Relaxed structures from a DFT study of an O vacancy holding one H in amorphous In-Ga oxide (In:Ga = 2:1)

They can include metastable forms and reference structures, such as a clean host or a free molecule. Learned potentials proposed many of the starting structures, and made any amorphous part.

A periodic cell (Ga24HIn48O107, charge -1), relaxed in r2SCAN:
180
Lattice="13.2038 0 0 0 13.2038 0 0 0 13.2038" pbc="T T T"
O 12.1 0.353 0.036
O 11.074 2.937 0.142
O 0.161 5.485 0.147
In 4.055 5.497 0.068
In 5.247 2.377 0.344
In 7.564 5.38 0.372
O 10.018 5.462 0.446
O 8.837 0.631 0.458
O 8.32 7.406 0.533
Ga 4.703 10.846 0.56
O 2.894 10.411 0.718
O 5.685 4.322 0.801
In 12.464 10.172 0.92
In 10.363 7.444 1.028
O 12.272 8.139 0.99
Ga 1.937 12.01 1.123
In 10.401 12.562 1.064
Ga 12.235 1.882 1.211
O 3.246 2.763 1.175
O 8.327 3.501 1.15
H 0.59 2.048 1.327
Ga 2.809 8.657 1.315
O 6.107 0.931 1.599
In 0.102 6.495 1.922
O 3.722 5.337 2.14
O 6.533 6.426 2.062
O 0.58 11.304 2.115
O 2.769 0.08 2.161
In 10.052 4.228 2.218
O 7.3 9.328 2.233
O 11.062 10.92 2.346
O 5.127 11.134 2.338
O 11.561 0.602 2.503
O 1.425 8.096 2.498
In 7.996 1.105 2.587
O 11.438 6 2.631
O 4.07 8.383 2.647
O 8.766 12.373 2.585
Ga 2.752 3.693 2.7
O 11.805 3.144 2.779
Ga 5.528 5.087 2.797
Ga 7.864 7.458 2.837
O 9.629 8.218 2.935
In 9.075 10.362 2.947
In 4.795 13.061 2.92
O 1.387 5.168 3.122
O 8.823 5.671 3.415
O 9.32 2.377 3.542
O 1.522 2.487 3.51
In 2.99 6.795 3.583
In 12.425 12.105 3.593
O 6.687 3.94 3.669
In 5.573 9.515 3.66
Ga 2.115 0.801 3.787
Ga 10.973 1.683 3.97
O 3.976 3.313 4.131
O 6.38 0.604 4.207
In 0.072 3.83 4.222
In 0.816 9.128 4.3
O 4.712 5.889 4.43
In 10.594 6.583 4.471
O 7.025 8.014 4.525
O 3.623 0.139 4.671
O 0.825 13.105 4.745
O 12.573 10.474 4.83
In 5.802 2.495 4.864
Ga 8.057 4.603 4.867
O 12.311 7.917 5.002
O 9.669 10.409 4.966
O 6.685 10.912 4.985
O 11.202 13.19 5.006
O 2.399 10.204 5.11
O 12.183 5.256 5.298
O 1.944 7.503 5.264
O 12.017 2.462 5.365
Ga 5.721 6.93 5.616
O 4.785 8.556 5.608
Ga 11.206 9.354 5.562
Ga 6.866 12.638 5.628
O 9.627 5.063 5.787
In 3.577 4.399 5.942
In 7.944 9.42 5.918
O 8.455 0.333 5.955
O 7.548 3.055 5.975
O 1.522 4.439 5.994
O 9.766 7.972 6.025
O 7.155 5.802 6.138
In 2.477 12.091 6.119
In 0.398 6.42 6.26
In 12.708 0.653 6.409
Ga 3.187 9.041 6.398
In 9.984 12.137 6.365
O 4.912 2.884 6.785
In 11.136 3.935 6.765
O 4.73 5.851 6.997
Ga 8.376 1.845 7.164
O 11.21 10.247 7.203
O 5.976 13.096 7.221
O 8.453 11.035 7.327
O 3.064 0.528 7.373
In 8.902 6.563 7.429
O 3.399 10.642 7.426
O 0.743 12.294 7.436
O 0.591 1.928 7.592
O 10.132 2.284 7.566
Ga 4.702 1.184 7.654
Ga 1.163 3.65 7.795
In 6.291 4.503 7.759
O 7.71 8.444 7.816
O 12.816 4.604 7.946
O 2.685 8.004 7.864
O 11.307 12.939 7.884
O 13.152 7.321 8.04
O 10.221 5.091 8.342
O 2.74 4.415 8.413
In 9.691 9.574 8.5
O 7.531 3.075 8.603
In 12.538 11.239 8.615
O 8.327 0.572 8.713
In 3.768 6.382 8.776
In 7.208 11.944 8.817
In 1.571 0.484 8.874
O 7.55 5.823 8.958
O 10.115 7.646 9.146
Ga 1.25 8.111 9.123
O 5.75 10.424 9.117
Ga 3.925 10.686 9.145
In 10.386 1.116 9.314
In 11.909 6.015 9.295
O 4.946 1.697 9.438
Ga 6.824 8.883 9.445
O 0.646 9.795 9.592
O 5.133 4.872 9.682
O 5.343 7.667 9.703
O 1.843 2.312 9.874
In 8.906 4.419 9.866
O 8.259 10.318 9.918
O 3.102 12.325 9.866
O 11.12 10.322 9.951
In 7.107 1.714 10.116
In 3.651 3.395 10.197
O 2.463 7.116 10.295
O 0.176 12.466 10.316
O 12.143 1.673 10.452
Ga 6.412 6.152 10.593
O 6.528 12.884 10.645
O 9.226 2.51 10.67
O 13.03 7.233 10.677
O 3.296 9.891 10.69
O 13.004 4.479 10.842
O 10.367 5.705 10.941
Ga 9.463 7.383 10.896
O 7.643 7.859 10.935
O 10.29 12.918 10.906
Ga 0.376 2.697 11.014
In 4.462 0.115 11.056
In 12.261 9.068 11.201
In 1.647 11.154 11.21
In 9.639 10.937 11.406
Ga 12.051 0.06 11.453
O 7.587 4.951 11.517
In 4.114 8.178 11.506
In 1.27 5.982 11.658
O 2.874 4.614 11.811
O 3.942 1.925 11.927
O 10.34 8.522 12.048
O 6.878 1.84 12.213
O 5.404 6.601 12.158
O 0.482 9.939 12.433
In 11.591 4.779 12.453
In 9.033 2.47 12.722
O 1.988 12.783 12.67
In 7.104 12.892 12.819
In 1.946 1.865 12.933
O 5.315 9.39 12.868
O 8.065 10.998 12.858
O 11.089 11.126 12.855
O 5.038 12.418 12.908
O 2.832 7.399 13.152
In 7.299 9.057 13.197

A periodic cell (Ga24HIn48O107, charge -1), relaxed in HSE06:
180
Lattice="13.2038 0 0 0 13.2038 0 0 0 13.2038" pbc="T T T"
O 12.042 0.279 0.011
O 11.083 2.928 0.051
In 4.048 5.527 0.061
In 7.219 9.124 0.141
O 0.237 5.548 0.168
O 8.298 7.428 0.185
In 7.442 5.475 0.256
In 5.213 2.388 0.375
O 8.784 0.66 0.506
O 10.378 5.663 0.628
Ga 4.667 10.902 0.576
O 2.871 10.45 0.741
O 5.672 4.338 0.805
In 10.275 7.686 0.778
In 12.448 10.208 0.915
O 8.429 3.768 1.007
O 12.206 8.195 1.142
Ga 1.903 12.049 1.137
In 10.335 12.536 1.08
Ga 12.168 1.825 1.165
O 3.201 2.803 1.184
H 0.533 1.958 1.345
Ga 2.836 8.685 1.308
O 6.035 1.002 1.695
In 0.054 6.548 1.922
O 3.753 5.376 2.126
O 6.636 6.444 2.057
O 0.557 11.316 2.112
O 2.713 0.125 2.178
In 10.069 4.314 2.209
O 7.31 9.305 2.278
O 11.07 10.928 2.388
O 5.113 11.167 2.357
O 11.497 0.549 2.481
O 1.44 8.118 2.472
O 8.693 12.263 2.539
O 4.089 8.413 2.646
In 7.937 0.96 2.654
O 11.7 3.049 2.702
Ga 2.713 3.735 2.712
Ga 5.561 5.116 2.768
O 9.635 8.189 2.778
O 11.76 5.656 3.005
Ga 7.934 7.389 2.972
In 9.128 10.302 2.961
In 4.72 13.081 2.953
O 1.428 5.214 3.147
O 9.239 2.302 3.481
O 8.907 5.694 3.493
In 3.007 6.816 3.546
O 1.452 2.585 3.558
In 12.407 12.108 3.602
O 6.701 3.985 3.684
In 5.588 9.527 3.669
Ga 2.042 0.884 3.793
Ga 10.909 1.663 3.934
O 3.994 3.314 4.089
In 13.082 3.976 4.068
O 6.333 0.571 4.254
In 0.848 9.17 4.259
O 4.728 5.915 4.406
In 10.706 6.488 4.601
O 7.057 8.013 4.556
O 3.545 0.188 4.668
O 0.779 13.132 4.726
In 5.823 2.504 4.834
O 12.584 10.462 4.818
Ga 8.078 4.585 4.904
O 12.377 7.914 5.015
O 9.676 10.361 4.975
O 6.676 10.895 5.02
O 11.185 13.191 5.01
O 2.42 10.236 5.101
O 2.003 7.579 5.214
O 11.955 2.494 5.302
O 12.263 5.239 5.554
Ga 5.728 6.918 5.629
O 4.816 8.557 5.611
Ga 11.24 9.331 5.569
Ga 6.856 12.619 5.665
O 9.654 4.99 5.826
In 3.615 4.41 5.855
In 7.954 9.429 5.929
O 8.451 0.304 5.968
O 7.549 3.021 5.962
O 9.817 7.917 5.998
O 1.613 4.572 6.108
O 7.163 5.788 6.132
In 2.473 12.097 6.112
In 0.531 6.492 6.24
In 12.708 0.709 6.374
Ga 3.204 9.044 6.379
In 9.998 12.131 6.374
O 4.904 2.877 6.752
In 11.165 3.882 6.844
O 4.727 5.818 6.986
Ga 8.361 1.822 7.176
O 11.221 10.235 7.201
O 8.476 11.03 7.334
O 5.996 13.096 7.255
O 3.13 0.448 7.404
In 8.928 6.546 7.434
O 3.375 10.62 7.439
O 0.744 12.31 7.417
O 0.74 1.921 7.467
O 10.109 2.258 7.598
Ga 4.724 1.196 7.663
Ga 1.188 3.673 7.792
In 6.281 4.481 7.755
O 2.675 7.957 7.814
O 7.723 8.433 7.772
O 11.323 12.953 7.864
O 0.016 7.172 8.079
O 12.757 4.352 8.164
O 10.223 5.086 8.373
In 9.706 9.571 8.505
O 7.502 3.034 8.586
O 2.691 4.432 8.576
In 12.548 11.26 8.59
O 8.322 0.549 8.736
In 1.597 0.482 8.834
In 3.748 6.345 8.767
In 7.216 11.933 8.833
O 7.557 5.771 8.894
O 10.135 7.642 9.111
Ga 1.278 8.087 9.098
O 5.756 10.417 9.106
Ga 3.929 10.695 9.148
In 10.362 1.088 9.323
In 11.941 5.927 9.328
O 4.939 1.718 9.449
Ga 6.813 8.858 9.387
O 0.629 9.758 9.549
O 5.135 4.871 9.665
O 5.301 7.664 9.675
O 1.85 2.238 9.909
In 8.901 4.393 9.857
O 8.271 10.313 9.901
O 11.125 10.353 9.932
O 3.117 12.321 9.891
In 7.099 1.716 10.129
In 3.637 3.396 10.221
O 2.468 7.132 10.293
O 0.185 12.45 10.298
O 12.137 1.662 10.423
Ga 6.414 6.157 10.529
O 6.504 12.899 10.64
O 9.181 2.485 10.681
O 13.005 7.194 10.701
O 7.639 7.782 10.744
O 3.282 9.89 10.686
Ga 9.445 7.35 10.842
O 13.032 4.476 10.91
O 10.307 12.887 10.907
Ga 0.366 2.685 10.991
O 10.341 5.673 10.979
In 4.449 0.148 11.063
In 12.289 9.064 11.093
In 1.652 11.171 11.217
Ga 12.066 0.069 11.419
In 9.621 10.922 11.393
O 7.557 4.933 11.451
In 4.134 8.187 11.489
In 1.29 5.985 11.646
O 2.895 4.638 11.818
O 10.377 8.518 11.936
O 3.936 1.939 11.953
O 6.854 1.839 12.238
O 5.436 6.599 12.153
O 0.392 10.001 12.389
In 11.651 4.809 12.489
In 9.019 2.487 12.739
O 1.965 12.788 12.675
O 7.992 11.004 12.806
In 7.097 12.904 12.783
In 1.923 1.895 12.943
O 5.266 9.419 12.909
O 5.039 12.459 12.92
O 10.892 11.004 12.979
O 2.882 7.444 13.14
